First-principles data

ordered Ta0.5Nb0.5Sb (010) surface (Imm2, #44), 9.3 Å film
functional: GGA-PBEsol
γ_surf: 1.97 J m⁻²

rock-salt PbSe (Fm-3m, #225)
functional: r²SCAN
unit-cell edge length a: 6.170 Å
crystal density: 8.092 g/cm^3
mean NN distance: 3.085 Å
shortest nearest-neighbor distance: 3.085 Å
observed: a = 6.147 Å (300 K), density 8.3 g/cm³ (rock salt, 300 K)

CaFe2PAs (100) surface (I4mm, #107), 7.8 Å film
functional: GGA-PBE
remark: doubtful
γ_surf: 1.63 J m⁻²

Ga6P3Sb2As (Pm, #6)
functional: MACE-MPA-0 (machine-learned potential)
GH: 33.18 GPa
VRH Young's modulus: 84.48 GPa
ω_max(Γ) of the simulation cell: 336.6 cm-1
energy relative to the composition-weighted average of Ga2PAs and Ga2PSb in their Pm forms: 8.670 meV atom⁻¹
isotropic Poisson ratio (VRH): 0.273
empirical Vickers hardness estimate: 5.010 GPa

ordered Hf0.5Zr0.5O2 (010) surface (Pc, #7), 15.1 Å film
functional: GGA-PBEsol
ionization potential: 7.10 eV

diamond cubic Si (Fd-3m), (001) surface, 8.2 Å film, hydrogen-capped
functional: LDA
ionization potential: 5.23 eV

Pb3S2Se (P-3m1, #164), Bi atom occupying a Se lattice site, 1 in 4
functional: GGA-PBE
remark: doubtful: it includes the strain energy of another functional's geometry
energy of substitution: 2.44 eV

Ag5HgSbO6 (P-31c, #163), neutral Sb on the Ag site (3-fold site), 26-atom cell
functional: r²SCAN
average outward displacement of the defect's nearest neighbors: -0.011 Å
greatest distance moved by any host atom: 0.599 Å